compound  space group  system  method  remark  result  observed
GeSi3O8  Immm  Fe substituting for Si (site 2 of 2), 1 in 9  DFT-r2SCAN  doubtful: it includes the strain energy of another functional's geometry  substitution energy 4.63 eV  -
Nb2TiVO8  Cm, no. 8  -  DFT-PBEsol  -  magnetic moment per atom 0.19 μB/atom  -
TiVZn6  P4/mmm  -  DFT-PBE  -  density of states within about 0.4 eV of the Fermi energy 0.637 states/eV per atom  -
rock-salt ScS  Fm-3m  (110) surface, 3.6 Å film  DFT-PBEsol  -  surface energy 1.17 J/m²  -
TaTi3Si4  Pmmm, no. 47  neutral antisite Ta on the Ti sublattice (site 2 of 3), 32-atom cell  LAK  -  density of states within about 0.4 eV of the Fermi energy 0.507 states/eV per atom  -
Ba3Ac  P63/mmc  neutral Ba vacancy, 24-atom cell  DFT-r2SCAN  -  average nearest-neighbor outward relaxation at the defect site -0.050 Å; displacement d_max of the most displaced host atom 0.346 Å  -
Sc2O3  R-3c  -  DFT-r2SCAN  doubtful: it includes the strain energy of another functional's geometry  E_f -3.85 eV/atom  Sc2O3 (C-type, Ia-3): formation enthalpy = -1906 kJ/mol
As3P  R-3m  (10-11) surface, 10.8 Å film  PET-OMAD-S (machine-learned potential)  -  surface energy 0.23 J/m²  -
Cd4HgS5  R3m, no. 160  -  DFT-PBE  without LO-TO splitting  highest phonon wavenumber at q = 0 (without LO–TO splitting) 280 cm^-1  -
zinc-blende gallium(III) arsenide  F-43m, no. 216  neutral native As interstitial, 32-atom cell  DFT-PBEsol  -  calculated ε(lowest unoccupied) − ε(highest occupied) 0.000 eV  -
PtNiAl2  Pmmm, no. 47  (110) face, 8.5 Å film  DFT-PBE  -  surface energy 1.23 J/m²  -
sodium iron arsenide  P4/nmm, no. 129  Hf substituting for Na, 1 in 8  DFT-PBE  -  substitution energy -0.14 eV  -